First-principles data

formula & symmetry & system & method & remark & result \\
\hline
cubic Mo & Im-3m & vacancy-mediated jump of one Cr solute atom into an adjacent vacant Mo site, 2.73 Å hop along (0.5, 0.5, 0.5) in fractional coordinates & DFT (PBEsol) & not checked against measurements & migration barrier 1.23 eV \\
H + Si2H6 → H2 + SiH3SiH2 (abstraction, gas phase) & - & - & ωB97M-V//ωB97X-D3(BJ) & - & enthalpy of reaction at 298 K -56.7 kJ/mol; free enthalpy of reaction ΔrG at 100 °C and 1 bar -69.2 kJ/mol; free enthalpy of reaction ΔrG at 200 °C and 1 bar -72.7 kJ/mol; free enthalpy of reaction ΔrG at 300 °C and 1 bar -76.1 kJ/mol; free enthalpy of reaction ΔrG at 400 °C and 1 bar -79.5 kJ/mol \\
orthorhombic bismuth rhenium oxide (BiReO4) & Cmcm & crystal structure from r2SCAN, cell edges a, c, b in order of increasing length & r2SCAN + spin-orbit coupling & - & ballistic-limit conductance per cross-sectional area, current crossing the (111) plane 0.410 ×10¹⁵ S/m² \\
Ti-doped polar orthorhombic HfO2 (Pca2₁) with Ti on 6.25% of cation sites & - & (111) film, -1% biaxial strain, Hf30Ti2O64 SQS cell, homogeneous polarization switching with polar and spacer layers interchanged & DFT (PBEsol) & the same calculation in r2SCAN+rVV10 missed its lab check; real films switch at far lower fields & intrinsic coercive field for forward switching, from the steepest slope of the energy path 11.4 MV/cm; Ec,int from the path's maximum slope, backward direction 11.4 MV/cm \\
polar orthorhombic (Pca21) Hf0.5Zr0.5O2 with Y on 6.25% of the cation sites and compensating vacancies on 1.56% of the O sites & - & ε = +2% (biaxial), (001) film, Hf15Zr15Y2O63 SQS supercell, uniform P reversal, oxygen moving across the cation planes via a Pbcm structure & DFT (PBEsol) & the same calculation in r2SCAN+rVV10 missed its lab check; real films switch at far lower fields & intrinsic coercive field for forward switching, from the steepest slope of the energy path 16.6 MV/cm; Ec,int from the path's maximum slope, backward direction 15.8 MV/cm \\
clean (100) surface of germanium with p(2×2) ordering of buckled dimers & - & Cl atom (bonded to Ge of the surface) of reacted HCl (split into Cl (on Ge) and H (on Ge)), surface concentration Γ = 0.78 nm⁻² & HSE06 ΔSCF on r2SCAN+rVV10 geometries & other products may be lower & Cl 2p3/2 core ionization energy (relative to the vacuum level of the surface with no adsorbate, calibrated using one experimental peak) 203.04 eV \\
gaseous As(SiH3)3 & - & name: tris(silyl)arsine & ωB97M-V//ωB97X-D3(BJ) & - & As 4p weight in the hole orbital created by vertical ionization 64 %; H 1s weight in the hole orbital created by vertical ionization 14 %; As 4s weight in the hole orbital created by vertical ionization 10 %; Si 3p weight in the hole orbital created by vertical ionization 9 %; root-mean-square orbital radius r_rms of the electron removed by vertical ionization 1.9 Å \\
the gas-phase dissociative ionization e⁻ + AuMe(CNMe) → Au(CNMe)⁺ + CH3 + 2 e⁻ & - & CNMe: methyl isocyanide & B2GP-PLYP-D3(BJ)//ωB97X-D3(BJ) & not checked against measurements & thermochemical threshold Eth(0 K) 9.82 eV \\
pristine RuAl(110) & - & surface Ru atom (bonded to 6 Al and 4 Ru, and to C and O of the adsorbate; 0.1 Å above the adsorbate-free surface's top heavy atom) beside intact adsorbed HCHO, surface concentration Γ = 1.00 nm⁻² & r2SCAN ΔSCF on r2SCAN+rVV10 geometries & its lab check passed, but had no case like this; its calibration, in a metal, may not carry over & EB(Ru 3d5/2) (EF = 0, calibrated to one experimental line) 278.98 eV \\
N2O on an otherwise clean Ta(110) surface & - & coverage 0.81 per nm², reacted: split into N2 (on Ta) and O (on Ta), 1 N-O bond opened & r2SCAN+rVV10 & this method missed its lab check; other products may be lower & energy of reactive adsorption from the gas phase, negative for exothermic adsorption -8.48 eV \\
an isolated pair of neutral P and Ru atoms & - & lowest electronic state found, the interaction energy over the bare nuclei's repulsion & scalar-relativistic r2SCAN & not checked against measurements & screening function Φ(R = 1.8 Å) -0.000439; screening function Φ(R = 2 Å) -0.000694 \\
glassy phosphosilicate network of composition Si32P4O74 with 0.125 P atoms per Si & - & reaction P-O + NH3 → P-NH2 + H-O of one molecule with one P-O bond, one typical site, d(P–O) = 1.56 Å, ∠P–O–Si = 143°, attacked P coordination 4 O, leaving O coordination 1 P + 1 Si & r2SCAN+rVV10 & the glass is a bond-switching model; the highest of 2 saddles; the H passes by way of another atom; a higher saddle may lie on the way & computed electronic gap of the cell at k = 0 in the transition state (TS) 4.70 eV \\